rVV10 predicts that I4BrCl (C2, monoclinic) has a mean Br–neighbor distance (2 nearest neighbors) of 2.778 Å and a mean Cl–neighbor distance (2 nearest neighbors) of 2.683 Å.

r²SCAN+D3(BJ) predicts that Zn4Br7Cl (Fmm2, orthorhombic) has a mean Br–neighbor distance (2 nearest neighbors) of 2.416 Å.